Relaxed structures from a DFT study of interstitial C at the Frank partial of interstitial type in C (Fd-3m)

They can include metastable forms and reference structures, such as a clean host or a free molecule. Learned potentials proposed many of the starting structures, and made any amorphous part.

The defect in the dipole's cell (C625, charge -2), relaxed in r2SCAN:
625
Lattice="13.1884 -13.3421 0.0001 13.2961 13.3421 0.0001 0 0 10.0687" pbc="T T T"
C 16.672 -8.165 0.004
C 16.699 -6.645 0.027
C 12.284 -6.461 0.008
C 9.33 -6.063 0.003
C 13.76 -5.964 0.02
C 9.315 -4.498 0.026
C 13.775 -4.421 0.043
C 10.794 -3.913 0.042
C 15.329 2.376 0.042
C 15.315 3.948 0.025
C 12.338 4.429 0.041
C 16.788 4.566 0.009
C 12.347 5.969 0.018
C 13.822 6.479 0.002
C 9.408 6.62 0.031
C 9.434 8.149 0.01
C 18.185 -6.28 0.05
C 18.21 -4.732 0.063
C 19.701 -4.383 0.075
C 15.272 -3.959 0.054
C 19.756 -2.849 0.083
C 15.31 -2.378 0.076
C 10.787 -2.344 0.072
C 7.783 -1.937 0.081
C 16.837 -1.915 0.083
C 12.294 -1.816 0.076
C 12.303 -0.247 0.101
C 16.761 -0.175 0.078
C 13.801 0.261 0.09
C 13.821 1.833 0.064
C 9.322 1.92 0.121
C 10.824 2.389 0.088
C 6.37 2.736 0.09
C 10.844 3.954 0.06
C 6.425 4.312 0.07
C 7.902 4.678 0.067
C 7.928 6.236 0.051
C 19.11 -0.228 0.161
C 9.33 0.306 0.185
C 7.853 -0.165 0.29
C 5.328 -0.898 1.01
C 3.874 -0.719 1.077
C 3.864 0.715 1.099
C 20.874 0.966 1.131
C 12.996 -12.574 1.173
C 15.846 -10.586 1.21
C 11.584 -10.525 1.205
C 13.005 -10.007 1.214
C 8.638 -8.682 1.227
C 13.013 -8.493 1.238
C 10.092 -8.059 1.238
C 14.474 -8.015 1.25
C 7.136 -6.29 1.242
C 7.117 -4.737 1.244
C 4.118 -3.126 1.191
C 21.955 -3.118 1.243
C 23.45 -2.755 1.223
C 5.548 -2.382 1.183
C 23.593 -1.255 1.177
C 22.276 -0.702 1.154
C 22.292 0.748 1.156
C 2.529 1.259 1.151
C 24.913 1.28 1.176
C 20.57 2.432 1.208
C 4.154 3.11 1.226
C 21.988 3.164 1.208
C 18.991 4.789 1.243
C 18.973 6.338 1.24
C 16.011 8.095 1.23
C 13.09 8.506 1.236
C 17.47 8.723 1.218
C 13.095 10.02 1.212
C 14.516 10.545 1.195
C 14.487 12.078 1.16
C 13.106 12.588 1.172
C 17.394 -8.735 1.26
C 18.915 -6.871 1.31
C 10.074 -6.529 1.258
C 14.493 -6.494 1.273
C 15.979 -6.066 1.288
C 11.544 -5.96 1.271
C 20.421 -4.973 1.313
C 16.006 -4.515 1.308
C 11.542 -4.413 1.294
C 17.497 -4.107 1.323
C 8.568 -4.028 1.288
C 13.035 -3.894 1.305
C 8.537 -2.413 1.328
C 13.048 -2.337 1.327
C 10.039 -1.829 1.342
C 14.563 -1.836 1.335
C 11.568 1.85 1.346
C 16.072 1.879 1.32
C 13.077 2.352 1.325
C 17.557 2.512 1.293
C 13.081 3.908 1.302
C 8.623 4.084 1.334
C 17.529 4.096 1.28
C 14.571 4.439 1.285
C 10.111 4.506 1.315
C 5.699 4.923 1.308
C 14.562 5.986 1.264
C 10.133 6.056 1.292
C 11.616 6.496 1.274
C 16.031 6.571 1.25
C 7.204 6.828 1.314
C 11.631 8.019 1.252
C 8.718 8.718 1.269
C 17.551 -2.503 1.355
C 19.069 -2.18 1.442
C 14.561 -0.257 1.353
C 10.065 -0.234 1.405
C 11.562 0.277 1.37
C 16.061 0.272 1.358
C 7.087 2.089 1.42
C 8.586 2.495 1.371
C 19.166 -0.596 1.67
C 7.121 0.434 1.664
C 5.73 -0.065 2.159
C 20.455 0.046 2.246
C 4.633 1.047 2.346
C 13.669 -12.063 2.435
C 3.352 -2.721 2.438
C 3.246 -1.237 2.368
C 21.522 -1.047 2.404
C 1.856 -0.749 2.406
C 24.263 -0.748 2.439
C 1.851 0.758 2.415
C 24.265 0.765 2.439
C 22.89 1.259 2.422
C 12.439 12.074 2.442
C 13.709 -10.526 2.467
C 10.867 -10.027 2.471
C 15.152 -10.048 2.475
C 15.191 -8.55 2.503
C 10.838 -8.523 2.492
C 16.674 -8.16 2.521
C 12.286 -7.984 2.502
C 7.869 -6.729 2.501
C 16.704 -6.634 2.543
C 12.286 -6.459 2.524
C 9.331 -6.064 2.52
C 13.763 -5.96 2.536
C 9.315 -4.499 2.542
C 6.381 -4.307 2.49
C 6.322 -2.753 2.477
C 21.262 -2.527 2.504
C 18.344 1.985 2.538
C 4.862 2.516 2.478
C 22.757 2.748 2.46
C 19.789 2.79 2.479
C 15.317 3.944 2.55
C 19.728 4.35 2.492
C 16.793 4.552 2.532
C 21.188 5.076 2.49
C 12.347 5.969 2.536
C 16.773 6.109 2.513
C 13.821 6.479 2.52
C 9.409 6.62 2.548
C 18.239 6.773 2.497
C 13.818 8.004 2.498
C 9.436 8.149 2.529
C 18.215 8.305 2.484
C 10.916 8.55 2.509
C 15.265 8.553 2.483
C 10.953 10.051 2.485
C 15.236 10.053 2.458
C 12.394 10.536 2.47
C 18.188 -6.267 2.564
C 18.218 -4.705 2.579
C 13.777 -4.419 2.558
C 19.702 -4.358 2.596
C 15.274 -3.953 2.57
C 10.795 -3.913 2.558
C 19.762 -2.799 2.622
C 15.303 -2.383 2.592
C 10.788 -2.343 2.588
C 7.783 -1.937 2.598
C 16.809 -1.921 2.611
C 12.299 -1.815 2.592
C 16.816 -0.297 2.641
C 12.31 -0.247 2.616
C 13.818 0.261 2.608
C 13.826 1.832 2.587
C 9.322 1.919 2.638
C 10.825 2.389 2.606
C 15.331 2.372 2.574
C 6.37 2.736 2.608
C 10.845 3.954 2.577
C 6.425 4.312 2.587
C 12.339 4.428 2.558
C 7.902 4.678 2.585
C 7.928 6.236 2.569
C 18.301 0.14 2.712
C 9.33 0.305 2.701
C 7.853 -0.166 2.807
C 5.328 -0.898 3.527
C 3.873 -0.719 3.595
C 3.864 0.715 3.617
C 22.242 0.731 3.645
C 20.784 0.898 3.575
C 12.998 -12.574 3.698
C 15.846 -10.586 3.728
C 11.585 -10.526 3.725
C 13.006 -10.007 3.733
C 8.634 -8.69 3.743
C 4.118 -3.125 3.708
C 23.45 -2.756 3.743
C 5.548 -2.382 3.7
C 23.586 -1.255 3.7
C 22.259 -0.709 3.668
C 2.529 1.26 3.67
C 24.917 1.279 3.702
C 20.555 2.402 3.71
C 4.155 3.111 3.743
C 21.985 3.15 3.723
C 16.01 8.097 3.745
C 17.47 8.724 3.733
C 13.096 10.02 3.731
C 14.516 10.545 3.714
C 14.488 12.078 3.682
C 13.108 12.587 3.696
C 17.394 -8.733 3.776
C 13.013 -8.493 3.755
C 10.091 -8.063 3.754
C 14.474 -8.015 3.766
C 18.915 -6.867 3.825
C 10.073 -6.531 3.774
C 14.493 -6.493 3.789
C 7.136 -6.291 3.757
C 15.978 -6.064 3.804
C 11.544 -5.962 3.787
C 20.418 -4.963 3.829
C 7.117 -4.738 3.76
C 16.004 -4.514 3.825
C 11.541 -4.415 3.81
C 17.494 -4.103 3.841
C 8.568 -4.028 3.804
C 13.035 -3.895 3.821
C 21.957 -3.119 3.762
C 8.538 -2.413 3.845
C 13.046 -2.339 3.844
C 16.091 1.849 3.836
C 13.079 2.35 3.844
C 17.588 2.44 3.812
C 13.081 3.907 3.82
C 17.543 4.074 3.785
C 14.571 4.438 3.803
C 10.111 4.506 3.832
C 18.994 4.781 3.756
C 5.699 4.925 3.823
C 14.562 5.986 3.781
C 10.133 6.056 3.809
C 18.974 6.335 3.754
C 11.616 6.496 3.792
C 16.03 6.573 3.764
C 7.203 6.832 3.828
C 11.632 8.019 3.77
C 13.09 8.506 3.754
C 8.718 8.718 3.788
C 17.533 -2.505 3.875
C 19.032 -2.12 3.938
C 10.04 -1.829 3.858
C 14.558 -1.843 3.853
C 14.569 -0.266 3.87
C 10.066 -0.234 3.92
C 16.077 0.243 3.889
C 11.564 0.276 3.886
C 11.569 1.849 3.863
C 7.087 2.089 3.936
C 8.586 2.494 3.887
C 8.623 4.083 3.85
C 18.994 -0.44 4.194
C 7.121 0.434 4.18
C 5.731 -0.065 4.676
C 20.367 0.069 4.724
C 3.246 -1.237 4.886
C 21.463 -1.045 4.905
C 1.857 -0.749 4.926
C 1.851 0.758 4.934
C 4.634 1.047 4.863
C 22.845 1.252 4.929
C 13.669 -12.064 4.955
C 13.708 -10.527 4.986
C 10.86 -10.032 4.987
C 15.152 -10.049 4.993
C 15.19 -8.552 5.02
C 10.835 -8.526 5.008
C 16.673 -8.162 5.037
C 12.284 -7.987 5.019
C 7.87 -6.728 5.017
C 12.283 -6.462 5.041
C 9.33 -6.065 5.036
C 6.381 -4.306 5.006
C 6.322 -2.752 4.994
C 3.353 -2.721 4.955
C 21.242 -2.525 5.015
C 24.247 -0.748 4.959
C 24.237 0.763 4.951
C 4.862 2.516 4.995
C 22.744 2.743 4.976
C 19.784 2.785 4.998
C 19.731 4.35 5.005
C 16.793 4.557 5.034
C 21.187 5.076 5.005
C 16.773 6.112 5.018
C 13.821 6.48 5.036
C 18.24 6.775 5.009
C 13.817 8.004 5.015
C 9.435 8.148 5.046
C 18.215 8.306 4.998
C 10.914 8.551 5.027
C 15.265 8.553 4.999
C 10.95 10.052 5.004
C 15.236 10.053 4.976
C 12.391 10.536 4.989
C 12.43 12.075 4.962
C 16.702 -6.638 5.058
C 18.186 -6.27 5.078
C 13.76 -5.964 5.052
C 18.211 -4.711 5.092
C 9.315 -4.499 5.059
C 13.773 -4.424 5.075
C 19.69 -4.352 5.098
C 15.268 -3.96 5.088
C 10.794 -3.914 5.075
C 19.737 -2.773 5.127
C 15.292 -2.393 5.113
C 10.787 -2.344 5.105
C 7.783 -1.937 5.114
C 16.793 -1.935 5.141
C 12.296 -1.817 5.108
C 12.31 -0.249 5.131
C 13.82 0.257 5.126
C 13.83 1.828 5.103
C 18.33 1.997 5.095
C 10.824 2.389 5.122
C 15.344 2.362 5.093
C 6.37 2.736 5.124
C 15.321 3.941 5.061
C 10.844 3.954 5.094
C 6.425 4.311 5.103
C 12.338 4.428 5.075
C 7.902 4.677 5.099
C 12.346 5.97 5.053
C 7.928 6.234 5.083
C 9.408 6.62 5.065
C 16.785 -0.305 5.204
C 9.329 0.305 5.218
C 9.322 1.919 5.154
C 7.853 -0.166 5.324
C 18.244 0.149 5.344
C 5.329 -0.898 6.044
C 3.874 -0.719 6.112
C 3.865 0.715 6.134
C 20.739 0.918 6.11
C 12.987 -12.575 6.213
C 15.845 -10.587 6.244
C 11.577 -10.528 6.241
C 13.001 -10.009 6.249
C 4.118 -3.126 6.225
C 5.549 -2.382 6.217
C 23.552 -1.251 6.214
C 22.208 -0.708 6.183
C 22.197 0.731 6.161
C 2.53 1.259 6.186
C 24.898 1.278 6.215
C 20.546 2.422 6.235
C 21.976 3.154 6.24
C 17.471 8.723 6.25
C 13.094 10.02 6.249
C 14.515 10.545 6.231
C 14.484 12.078 6.199
C 13.101 12.587 6.213
C 8.633 -8.685 6.26
C 17.392 -8.736 6.293
C 13.009 -8.496 6.272
C 10.088 -8.063 6.271
C 14.47 -8.019 6.283
C 18.913 -6.875 6.338
C 10.073 -6.531 6.291
C 14.488 -6.5 6.306
C 7.138 -6.286 6.273
C 15.972 -6.074 6.32
C 11.541 -5.964 6.304
C 20.415 -4.978 6.334
C 7.118 -4.736 6.276
C 15.994 -4.529 6.341
C 11.538 -4.417 6.327
C 8.569 -4.027 6.321
C 13.029 -3.901 6.338
C 21.946 -3.119 6.278
C 23.438 -2.754 6.258
C 17.596 2.514 6.334
C 4.154 3.11 6.26
C 13.08 3.908 6.333
C 17.528 4.102 6.282
C 14.57 4.44 6.315
C 10.111 4.506 6.349
C 18.997 4.798 6.268
C 5.697 4.921 6.339
C 14.562 5.987 6.294
C 10.132 6.056 6.326
C 18.974 6.341 6.267
C 11.615 6.497 6.309
C 16.031 6.573 6.277
C 7.202 6.825 6.336
C 11.63 8.019 6.287
C 16.011 8.096 6.26
C 13.089 8.507 6.271
C 8.713 8.716 6.302
C 17.484 -4.123 6.355
C 17.518 -2.536 6.389
C 8.538 -2.413 6.362
C 13.039 -2.343 6.361
C 19.027 -2.155 6.438
C 14.544 -1.855 6.373
C 10.039 -1.829 6.375
C 14.555 -0.27 6.394
C 10.064 -0.234 6.436
C 16.06 0.227 6.432
C 11.559 0.276 6.4
C 11.566 1.849 6.377
C 16.096 1.859 6.365
C 13.075 2.351 6.357
C 8.586 2.495 6.404
C 8.623 4.083 6.367
C 7.087 2.089 6.454
C 18.937 -0.467 6.736
C 7.121 0.434 6.698
C 5.731 -0.065 7.193
C 20.299 0.074 7.277
C 3.247 -1.237 7.402
C 21.418 -1.044 7.435
C 1.856 -0.749 7.441
C 1.85 0.757 7.448
C 4.634 1.047 7.38
C 22.822 1.252 7.445
C 13.666 -12.065 7.468
C 13.706 -10.528 7.501
C 15.15 -10.051 7.509
C 10.854 -10.033 7.504
C 15.187 -8.556 7.537
C 10.831 -8.528 7.525
C 12.279 -7.991 7.536
C 7.876 -6.718 7.534
C 6.381 -4.306 7.523
C 6.323 -2.752 7.511
C 3.353 -2.722 7.472
C 21.229 -2.538 7.534
C 24.23 -0.746 7.471
C 24.221 0.763 7.465
C 4.862 2.515 7.513
C 22.734 2.744 7.491
C 19.767 2.85 7.511
C 19.753 4.39 7.521
C 16.786 4.572 7.546
C 21.19 5.097 7.522
C 16.77 6.116 7.535
C 18.24 6.776 7.526
C 13.818 8.003 7.532
C 18.216 8.306 7.516
C 10.912 8.552 7.543
C 15.266 8.551 7.516
C 10.944 10.054 7.519
C 15.237 10.052 7.492
C 12.386 10.538 7.504
C 12.419 12.076 7.475
C 16.67 -8.167 7.554
C 16.696 -6.647 7.575
C 12.279 -6.466 7.558
C 18.181 -6.283 7.594
C 9.331 -6.059 7.554
C 13.752 -5.973 7.57
C 18.204 -4.739 7.605
C 9.316 -4.497 7.576
C 13.764 -4.436 7.592
C 19.695 -4.394 7.592
C 15.249 -3.984 7.606
C 10.794 -3.913 7.593
C 19.74 -2.867 7.614
C 15.271 -2.429 7.629
C 10.787 -2.344 7.623
C 7.783 -1.937 7.632
C 12.293 -1.817 7.626
C 12.3 -0.248 7.645
C 13.794 0.258 7.637
C 13.817 1.832 7.613
C 18.381 2.205 7.559
C 10.823 2.389 7.639
C 15.324 2.377 7.596
C 6.37 2.736 7.641
C 10.844 3.954 7.611
C 15.313 3.951 7.572
C 6.425 4.311 7.62
C 12.338 4.429 7.591
C 7.902 4.678 7.617
C 12.346 5.969 7.569
C 7.927 6.235 7.6
C 13.821 6.479 7.552
C 9.407 6.621 7.582
C 9.433 8.15 7.562
C 16.749 -2.001 7.655
C 16.729 -0.381 7.735
C 9.33 0.306 7.735
C 9.322 1.92 7.671
C 7.854 -0.165 7.841
C 18.186 -0.196 8.007
C 5.329 -0.898 8.561
C 3.874 -0.719 8.628
C 12.99 -12.575 8.723
C 4.118 -3.126 8.742
C 5.549 -2.382 8.734
C 23.544 -1.245 8.729
C 22.194 -0.699 8.704
C 3.864 0.715 8.65
C 22.181 0.738 8.683
C 20.703 0.931 8.665
C 2.529 1.259 8.702
C 24.903 1.279 8.724
C 20.53 2.433 8.75
C 14.515 10.544 8.747
C 14.485 12.078 8.712
C 13.102 12.587 8.723
C 15.845 -10.587 8.761
C 11.578 -10.528 8.756
C 13 -10.01 8.765
C 8.632 -8.682 8.777
C 17.392 -8.736 8.811
C 13.008 -8.498 8.789
C 10.088 -8.061 8.789
C 14.467 -8.023 8.801
C 10.073 -6.53 8.809
C 14.483 -6.508 8.825
C 7.138 -6.284 8.792
C 15.962 -6.087 8.84
C 11.541 -5.963 8.822
C 7.118 -4.735 8.795
C 11.539 -4.416 8.846
C 8.569 -4.026 8.839
C 21.946 -3.113 8.796
C 23.436 -2.75 8.774
C 16.067 1.878 8.834
C 17.577 2.581 8.786
C 4.154 3.109 8.777
C 21.972 3.159 8.758
C 17.52 4.124 8.806
C 14.569 4.442 8.833
C 18.996 4.806 8.787
C 14.562 5.987 8.814
C 10.132 6.056 8.843
C 18.975 6.344 8.789
C 11.615 6.496 8.825
C 16.031 6.571 8.798
C 11.63 8.019 8.803
C 16.011 8.095 8.779
C 13.089 8.506 8.787
C 8.713 8.719 8.821
C 17.471 8.722 8.768
C 13.094 10.02 8.763
C 18.913 -6.874 8.859
C 20.418 -4.976 8.855
C 15.982 -4.554 8.861
C 17.458 -4.17 8.875
C 13.029 -3.9 8.857
C 17.508 -2.635 8.894
C 8.538 -2.412 8.88
C 19.031 -2.362 8.895
C 13.04 -2.344 8.881
C 14.543 -1.851 8.888
C 10.039 -1.829 8.893
C 14.522 -0.265 8.898
C 15.979 0.241 8.9
C 11.559 0.277 8.92
C 11.566 1.85 8.896
C 13.073 2.353 8.874
C 8.586 2.495 8.922
C 13.079 3.909 8.852
C 8.623 4.084 8.885
C 10.111 4.507 8.866
C 5.698 4.922 8.858
C 7.203 6.826 8.859
C 18.907 -0.95 8.981
C 10.064 -0.233 8.955
C 7.087 2.089 8.971
C 7.121 0.434 9.215
C 5.731 -0.065 9.71
C 3.246 -1.237 9.918
C 4.634 1.047 9.897
C 13.667 -12.064 9.983
C 13.707 -10.528 10.018
C 15.151 -10.05 10.027
C 10.86 -10.029 10.02
C 10.835 -8.524 10.043
C 6.381 -4.306 10.042
C 6.322 -2.752 10.029
C 3.353 -2.722 9.989
C 21.462 -1.018 9.987
C 1.856 -0.749 9.956
C 24.247 -0.746 9.98
C 20.443 0.211 9.971
C 18.043 0.642 9.966
C 1.85 0.757 9.964
C 24.244 0.766 9.973
C 22.858 1.26 9.957
C 4.862 2.515 10.03
C 22.745 2.749 10.005
C 19.771 2.811 10.032
C 19.726 4.361 10.043
C 21.186 5.082 10.042
C 18.239 6.776 10.048
C 13.818 8.003 10.049
C 18.215 8.306 10.036
C 15.266 8.551 10.034
C 10.948 10.053 10.034
C 15.237 10.052 10.009
C 12.39 10.537 10.018
C 12.43 12.075 9.985
C 15.188 -8.554 10.055
C 12.284 -7.987 10.054
C 7.87 -6.725 10.053
C 21.237 -2.521 10.056
C 18.252 2.108 10.065
C 16.771 6.114 10.064
C 10.914 8.551 10.059
